DFT results

Formula	System	Functional	Remark	Result
an O vacancy with added 2 H near the interface of amorphous HfO2 on amorphous In2O3	5.4 Å into the amorphous HfO2 from interface 1	DFT-HSE06	one site in one model; a nearby site is lower; a lower state of another sort isn't counted; a lower structure may be missing; not checked against measurements	binding energy (positive if bound) relative to 2 free H atoms (charge +2 before and after) 5.17 eV
V_O with 2 added H near the a-Al2O3/a-InGaZn4O7 interface	6.4 Å deep in a-InGaZn4O7, measured from interface 1	DFT-r2SCAN	one site in one model; not checked against measurements	binding energy (positive if bound) relative to 2 free H atoms (charge +1 before and after) 5.10 eV; binding energy (positive if bound) relative to 2 free H atoms (charge 0 before and after) 5.04 eV
O vacancy with added 2 H near the interface of SiO2 on the polar faces of 4H-SiC	0.9 Å into a-SiO2 from interface 1, SiO2/4H-SiC(0001) (Si face)	DFT-HSE06	one site in one model; the passivant doesn't stay bonded at the defect; not checked against measurements	binding energy (positive if bound) relative to 2 free H atoms (charge +2 before and after) 6.06 eV; binding energy (positive if bound) relative to 2 free H atoms (Fermi level at the VBM of 4H-SiC) 6.06 eV
O vacancy with 2 added H atoms near the amorphous Al2O3/bixbyite In2O3(001) interface	distance to interface 1: 0.0 Å, bixbyite In2O3 side	DFT-r2SCAN	one site in one model; not checked against measurements	binding energy (positive if bound) relative to 2 free H atoms (charge +2 before and after) 6.07 eV; binding energy (positive if bound) relative to 2 free H atoms (charge 0 before and after) 4.53 eV; binding energy (positive if bound) relative to 2 free H atoms (Fermi level at mid-gap of bixbyite In2O3) 6.07 eV; binding energy (positive if bound) relative to 2 free H atoms (Fermi level at the CBM of bixbyite In2O3) 5.70 eV